AlPtLa (space group No. 189); r2SCAN; volume 21.9 Å³ per atom